First-principles data

compound  space group  system  method  remark  result
CH3CCHCCH3* → CH3CCHCCH2* + H* on Co/Si-terminated CoSi2(110)  -  -  optB88-vdW//rev-vdW-DF2  the same calculation in rev-vdW-DF2 missed its lab check  activation barrier from the adsorbed reactant 1.17 eV
NMe3 adsorbed on bare monoclinic HfO2(-111)  -  coverage 0.76 per nm², intact  r²SCAN+rVV10  -  net Bader charge on the adsorbate 0.06 e; vacuum level shift on adsorption -0.74 eV
hydroxylated wz-ZnO(0001) (5.6 μ-OH nm⁻²)  -  Cl atom (in Cl4Ta; bonded to Ta; Cl-Ta 2.42 Å) of reacted TaCl5 (split into Cl4Ta (on O and Zn) and Cl (on Zn)), coverage 0.92 per nm²  r²SCAN ΔSCF on r²SCAN+rVV10 geometries  not checked against measurements; the slab has an unscreened polarization field; other products may be lower  core-level Cl 2p3/2 binding-energy shift (relative to Cl bonded to Ta in gaseous TaCl5, a mean over 5 such atoms) -4.77 eV; initial-state part of the Cl 2p3/2 shift (relative to Cl bonded to Ta in gaseous TaCl5, a mean over 5 such atoms) -3.92 eV; final-state (screening) part of the Cl 2p3/2 shift (relative to Cl bonded to Ta in gaseous TaCl5, a mean over 5 such atoms) -0.85 eV
ZrO2 (Pca2₁)  -  (011) film at -3% biaxial strain, uniform polarization reversal with oxygen crossing the cation planes, through Pbcm  PBEsol  not checked against measurements  switching barrier 121.6 meV per formula unit; spontaneous polarization (half the charge switched along c) 64.6 μC/cm²
polar orthorhombic (Pca21) HfO2 with La on 6.25% of the cation sites and Nb on 6.25% of the cation sites  -  clamped to the polar phase's (001) plane at +2% biaxial strain, in its own lowest orientation, one quasi-random Hf28La2Nb2O64 cell  r²SCAN+rVV10  -  effective coordination number of La 6.8; mean bond length of La 2.385 Å; effective coordination number of Hf 6.5; mean bond length of Hf 2.138 Å; effective coordination number of Nb 5.9; mean bond length of Nb 2.033 Å
clean (10-10) surface of GaN  -  Al atom (bonded to 3 Cl, and to 2 N and Ga of the surface) of intact adsorbed AlCl3, coverage 1.01 per nm²  HSE06 ΔSCF on r²SCAN+rVV10 geometries  not checked against measurements; at best metastable, as a reacted form is lower  core-level Al 2p3/2 binding-energy shift (relative to Al bonded to 3 Cl in gaseous AlCl3) -2.62 eV
Mo  Im-3m, no. 229  substitutional-interstitial Cu-H pair (Cu on the Mo site), 108-site supercell, 3.60 Å apart, sharing 1 host neighbour, H beside 4 Mo  r2SCAN  -  change in the relaxation volume on pairing 0.1 Å³; largest displacement of a host atom 0.09 Å; Bader charge of Cu -0.38 e; shortest Cu-Mo distance 2.74 Å; displacement of Cu off the lattice site 0.02 Å; Bader charge of H -0.52 e
reaction CoCl2* + Si* → CoCl* + SiCl* on Co/Si-terminated CoSi(100) precovered with 13.7 Si per nm²  -  1.17 nm² cell  harmonic transition-state theory on RPBE//rev-vdW-DF2  it may split as it lands; the surface itself rearranges; the barrier may be too high, as the path starts above the reactants' lowest state; a lower path, on which other bonds change too, may exist; the path may rise further; the barrier may be too low, as DFT didn't follow the whole path; only an estimate, as no saddle converged  log10 of the forward rate constant in s⁻¹ (200 °C, per site at unit coverages) 2.6; log10 of the forward rate constant in s⁻¹ (300 °C, per site at unit coverages) 4.5; log10 of the forward rate constant in s⁻¹ (400 °C, per site at unit coverages) 5.8
cuprite (Cu2O)  -  Zn on the Cu site neighboring Na on the Cu site (Zn_Cu–Na_Cu), charge +1, atom: Na with 2 O at 2.11 to 2.12 Å, part of the defect  r²SCAN ΔSCF  such values missed their lab check, which had only other elements  core-level Na 1s binding-energy shift (relative to Na on Cu's site at charge 0) 0.56 eV; initial-state part of the Na 1s shift (relative to Na on Cu's site at charge 0) 0.54 eV; final-state (screening) part of the Na 1s shift (relative to Na on Cu's site at charge 0) 0.02 eV
a-Ga-Zn-O (cation ratio Ga:Zn = 1:1)  -  O atom (bonded to 2 Ga and 1 Zn; 2.91 Å from the defect) at an O vacancy (charge 0; the missing O was bonded to 2 Ga and 1 Zn; nearest metals Zn at 1.5 Å, Ga at 1.6 Å, Ga at 2.5 Å, Zn at 3.0 Å and Ga at 3.3 Å)  r2SCAN  not checked against measurements; a learned potential made the glass; with the core hole its sign may differ  initial-state O 1s binding-energy shift (relative to its element's mean in the defect-free film) -0.14 eV; initial-state O 1s binding-energy shift (relative to the same atom without the defect) -0.36 eV
the gas-phase reaction MoCl5(NCMe) → MoCl5 + MeCN  -  NCMe: acetonitrile  a collision-limit estimate on PBE0-D3(BJ)  not checked against measurements  log10 of an upper bound on the high-pressure rate constant in s⁻¹ (200 °C) 10.5; log10 of an upper bound on the high-pressure rate constant in s⁻¹ (300 °C) 11.7; log10 of an upper bound on the high-pressure rate constant in s⁻¹ (400 °C) 12.5
BaZrO3  Pm-3m, no. 221  cubic perovskite structure, in tension along [111], other stresses relaxed  r2SCAN  past the first instability in r2SCAN  volume change (at 37.5% tensile strain) 20.6 %; volume change (at 40% tensile strain) 22.3 %; volume change (at 42.5% tensile strain) 24.1 %; volume change (at 45% tensile strain) 26.0 %; volume change (at 47.5% tensile strain) 27.9 %; volume change (at 50% tensile strain) 29.8 %
dissociation of adsorbed (CH3)2NNH2 to adsorbed N(CH3)2 and NH2 on the Rh(111) surface with PF3 preadsorbed at a coverage of 3.0 nm⁻²  -  1.01 nm² cell  harmonic transition-state theory on optB88-vdW//rev-vdW-DF2  the same calculation in rev-vdW-DF2 missed its lab check on clean surfaces' barriers; the layer rearranges into a higher form than its reference, and a lower one may exist; any barrier to entering the layer is left out; may be too fast, as any rise to the separated fragments isn't counted  log10 of the reaction probability per collision from the gas (300 °C, if the layer doesn't block it) 0.0
WS2 (2H polytype, P63/mmc) containing 7.7×10²⁰ C atoms per cm³ on 2.08% of its S lattice sites  -  bulk layered crystal, periodic array of neutral dopants, at the undoped r2SCAN+rVV10 lattice, no spin-orbit coupling  HSE06 on r²SCAN+rVV10 geometries  not checked against measurements  band velocity relative to the undoped band's (corrected for the array's band folding, valence band, at the level that one hole per dopant would reach) 0.75; spectral weight kept by the unfolded band (valence band, at the level that one hole per dopant would reach) 80 %; share of the band on C (valence band, at the level that one hole per dopant would reach) 1.9 %; share of the band on the replaced atom before doping (valence band, at the level that one hole per dopant would reach) 0.6 %
amorphous InGaZnO4 quenched at 3 K/ps  -  O atom (bonded to 1 In, 1 Ga and 2 Zn; 3.83 Å from the defect) at an O vacancy with one H 2.1 Å away (charge -1; as H on metal; the missing O was bonded to 2 In, 1 Ga and 1 Zn; the metals nearest to the vacant site are In at 1.3 Å, In at 2.1 Å, Ga at 2.3 Å, Zn at 2.7 Å and Ga at 3.4 Å)  r2SCAN  such values missed their lab check; a learned potential made the glass; metals trap two of the electrons, and in HSE06 such forms are almost never as stable as charge +1  quadrupole coupling C_Q of ¹⁷O -2.63 MHz; field-gradient asymmetry η 0.24
a-In-Zn-O (cation ratio In:Zn = 2:1)  -  In atom (bonded to 5 O at 2.05 to 2.32 Å), defect-free, quenched sample 4  r²SCAN with semicore states  such values missed their lab check, which had only other elements; a learned potential made the glass  quadrupole coupling C_Q of ¹¹⁵In 348 MHz